formula; space group; system; method; remark; result
Ag2Li4BiSb; P4/nmm, No. 129; -; DFT-PBE; -; electronic density of states near the Fermi level (within about 0.4 eV) 0.175 states/eV per atom
Zr5Sn3; P63/mcm, No. 193; -; DFT-PBEsol; doubtful: the average over energy may be far from the value at the Fermi level itself, and can even change the other way; electronic density of states near the Fermi level (within about 0.4 eV) 0.636 states/eV per atom
Te; C2/m, No. 12; -; PBE+D3(BJ); -; "electronic density of states near the Fermi level (within about 0.4 eV) 0.512 states/eV per atom; energy relative to the P3221 phase 16.44 meV per atom"
Nb4AlC3 MAX phase; -; -; DFT (LDA); -; electronic density of states near the Fermi level (within about 0.4 eV) 0.313 states/eV per atom
Ag2CuAl9; P4/mmm, No. 123; -; r²SCAN+D3(BJ); -; electronic density of states near the Fermi level (within about 0.4 eV) 0.346 states/eV per atom
Ti3Mo3Co7; R3m; +1.5% biaxial strain in the (11-20) plane; r²SCAN+rVV10; -; "electronic density of states near the Fermi level (within about 0.4 eV) 1.302 states/eV per atom; elastic strain energy 7.663 meV per atom; avg. in-plane stress (+ = tension) 6.364 GPa"
WAsBr; P3m1, No. 156; -; PBE+D3(BJ); -; "electronic density of states near the Fermi level (within about 0.4 eV) 0.447 states/eV per atom; ΔE relative to the P63mc configuration 134.4 meV per atom"
Al2B4N3P3; Cm; -1% biaxial strain in the (001) plane; PBE+D3(BJ); -; "electronic density of states near the Fermi level (within about 0.4 eV) 0.090 states/eV per atom; elastic strain energy 2.102 meV per atom; avg. in-plane stress (+ = tension) -2.486 GPa"
IrRu; R-3m, No. 166; -; rSCAN; -; electronic density of states near the Fermi level (within about 0.4 eV) 0.879 states/eV per atom
W3ReSSe7; P3m1; -; DFT (LDA); -; electronic density of states near the Fermi level (within about 0.4 eV) 0.253 states/eV per atom
WMo3N2; Cm, No. 8; -4.5% biaxial strain in the (001) plane, other dimensions held; DFT-r2SCAN; -; "electronic density of states near the Fermi level (within about 0.4 eV) 0.542 states/eV per atom; avg. in-plane stress (+ = tension) -40.70 GPa"
Si2CGe; P3m1, No. 156; +1% biaxial strain in the (0001) plane; DFT-PBEsol; -; "electronic density of states near the Fermi level (within about 0.4 eV) 0.177 states/eV per atom; elastic strain energy 1.927 meV per atom; avg. in-plane stress (+ = tension) 2.204 GPa"
Sn; Pm-3m, No. 221; -; DFT-PBE; -; "electronic density of states near the Fermi level (within about 0.4 eV) 0.582 states/eV per atom; highest Γ-point phonon frequency of the simulation cell 107.8 cm^-1"
Cr4O5; Cmcm, No. 63; -; DFT-PBEsol; doubtful: the average over energy may be far from the value at the Fermi level itself, and can even change the other way; "electronic density of states near the Fermi level (within about 0.4 eV) 0.335 states/eV per atom; spin polarization near the Fermi level 58.19 %"
NbMo3N4; P-6m2, No. 187; +1% biaxial strain in the (0001) plane; DFT-PBE; doubtful: the average over energy may be far from the value at the Fermi level itself, and can even change the other way; electronic density of states near the Fermi level (within about 0.4 eV) 0.464 states/eV per atom
InLiO; P4/mmm, No. 123; -; DFT-PBE; -; electronic density of states near the Fermi level (within about 0.4 eV) 0.163 states/eV per atom
SnGeSi; Pmm2; -; SCAN; -; electronic density of states near the Fermi level (within about 0.4 eV) 0.081 states/eV per atom
TaSi2C3; P3m1; -; DFT-r2SCAN; -; electronic density of states near the Fermi level (within about 0.4 eV) 0.236 states/eV per atom
MoTiSe3Te; P21/m, No. 11; +1% uniaxial strain along [100]; rev-vdW-DF2; -; "electronic density of states near the Fermi level (within about 0.4 eV) 0.356 states/eV per atom; elastic strain energy 0.824 meV per atom; σ_uniaxial (tensile > 0) 1.143 GPa"
FeTaSe4; P-6m2; no spin; vdW-DF-cx; -; electronic density of states near the Fermi level (within about 0.4 eV) 0.852 states/eV per atom
filled skutterudite LaFe4P12; -; -0.5% biaxial strain in the (001) plane; DFT-PBEsol; doubtful; electronic density of states near the Fermi level (within about 0.4 eV) 0.286 states/eV per atom
CaCu3V4O12; Im-3; -; DFT-PBE; -; "electronic density of states near the Fermi level (within about 0.4 eV) 0.372 states/eV per atom; maximum atom-resolved spin moment 0.386 Bohr magnetons"
Mo2Ga5; P4/mbm, No. 127; -; SCAN; -; electronic density of states near the Fermi level (within about 0.4 eV) 0.442 states/eV per atom
RuCo2NiSi8; Cm; at 4 GPa; optB88-vdW; -; electronic density of states near the Fermi level (within about 0.4 eV) 0.365 states/eV per atom